Compound & Case & Theory & Remark & Total electron-impact ionization cross section at 50 eV [Å²] & Total electron-impact ionization cross section at 70 eV [Å²] & Total electron-impact ionization cross section at 100 eV [Å²] & Total electron-impact ionization cross section at 200 eV [Å²] & Total electron-impact ionization cross section at 500 eV [Å²] & Total electron-impact ionization cross section at 1000 eV [Å²] \\
\hline
gaseous Nb(NH2)2 & name: diamidoniobium & binary-encounter-Bethe (BEB) theory on Hartree-Fock orbitals with an ωB97M-V threshold & not checked against measurements; Hartree-Fock's electronic state may differ from DFT's & 10.6 & 11.0 & 10.6 & 8.34 & 4.89 & 2.97 \\
gaseous MoCl2(PMe3)2 & name: dichlorobis(trimethylphosphine)molybdenum & binary-encounter-Bethe (BEB) theory on Hartree-Fock orbitals with an ωB97M-V threshold & not checked against measurements; Hartree-Fock's electronic state may differ from DFT's; a ground state's spin is unsure & 35.0 & 36.5 & 35.0 & 27.2 & 15.7 & 9.42 \\
gaseous IrCp(CO) & name: carbonyl(cyclopentadienyl)iridium & binary-encounter-Bethe (BEB) theory on Hartree-Fock orbitals with an ωB97M-V threshold & not checked against measurements; Hartree-Fock's electronic state may differ from DFT's; a ground state's spin is unsure & 17.5 & 18.7 & 18.4 & 14.9 & 8.89 & 5.44 \\
gaseous SiH(NH2)2 & name: diamidohydridosilicon & binary-encounter-Bethe (BEB) theory on Hartree-Fock orbitals with an ωB97M-V threshold & not checked against measurements & 8.50 & 8.86 & 8.53 & 6.66 & 3.86 & 2.33 \\